crystal & symmetry & functional & conduction-band effective mass [m_0] \\
\hline
TiSiO4 & Cmmm & EV93 & 0.92 \\
Mg$_{2}$Sr$_{2}$SeS$_{3}$ & Pmm2, orthorhombic & WC & 0.47 \\